DFT results

We ran DFT (r2SCAN) on an O atom (bonded to 1 In, 1 Ga and 1 Zn; 2.86 Å from the defect) at an O vacancy holding one H (charge -1; as H on metal; the missing O was bonded to 2 Ga and 1 Zn; nearest metals Ga at 1.7 Å, Zn at 1.9 Å, Ga at 2.5 Å, Zn at 3.2 Å and Ga at 3.3 Å) in amorphous multicomponent oxide with In, Ga and Zn cations in a mole ratio of 1:3:6 (remark: not checked against measurements; a learned potential made the glass; it may ionize in a larger cell; metals trap two of the electrons, and in HSE06 such forms are almost never as stable as charge +1; without the cell's charged background, about 0.2 eV higher per unit of positive charge; with the core hole its sign may differ) and found that its initial-state ΔBE(O 1s) vs. the O mean in the defect-free film is -0.46 eV and its defect-induced initial-state shift in the O 1s binding energy of the same atom is -0.26 eV.